DFT results

We ran PBE+D3(BJ) on V_Se⁰ (site 1 of 3) in trigonal lithium titanium selenide (LiTi3Se6) (P-3m1, No. 164) (30 atoms per supercell, pure elements as reference) and found that its defect formation enthalpy ΔHf is 2.99 eV. We ran GLLB-SC on a 2D slab of monoclinic ordered WS1.5Se0.5 (P2/m, No. 10) (2L) and found that its hole conductivity effective mass (directional harmonic mean) is 1.092 m0.